Computed values

compound, system, theory, remark, result
amorphous InGaZnO4 generated with a cooling rate of 3 K/ps, "Zn atom (bonded to 4 O at 1.96 to 2.03 Å), non-defective cell, melt-quench realization 6", DFT (r2SCAN), such values missed their lab check; a learned potential made the glass, quadrupole coupling C_Q of ⁶⁷Zn 8.1 MHz; field-gradient asymmetry η 0.51
isolated Ti adatom at the B-type step (triangular microfacet) on Ru(0001), -, transition-state theory on PBEsol, the same calculation in r2SCAN+rVV10 missed its lab check on barriers, rate per path of hopping on the terrace (25 °C) 1.3e+06 s⁻¹; rate per path of hopping on the terrace (100 °C) 2.7e+07 s⁻¹; rate per path of hopping on the terrace (250 °C) 8e+08 s⁻¹; rate per path of hopping on the terrace (400 °C) 5.3e+09 s⁻¹
amorphous InGaO_x (In/Ga = 1/5), "Ga atom (bonded to 4 O; 3.48 Å from the defect) at interstitial H (charge -1; as H on metal; nearest metals Ga at 1.5 Å, Ga at 2.7 Å, Ga at 2.9 Å, In at 3.2 Å and Ga at 3.3 Å)", HSE06 on r²SCAN geometries, such values missed their lab check; a learned potential made the glass; usually not the lowest form at this charge; includes a lasting rearrangement of the glass, quadrupole coupling C_Q of ⁷¹Ga -11.9 MHz
surface-fluorinated monoclinic HfO2(001) bearing 7.6 bridging fluorine atoms per square nanometer, "surface Hf atom (bonded to 4 O and 2 F, and to As of the adsorbate; 1.0 Å below the adsorbate-free surface's top heavy atom) beside intact adsorbed AsH3, coverage = 0.95/nm2", r²SCAN on r²SCAN+rVV10 geometries, "one of several forms of this termination; the surface is metastable, as it has a lower form", "Bader charge of Hf (ground state) 2.61 e; Bader charge of Hf (with the core hole, counting its charge) 2.74 e"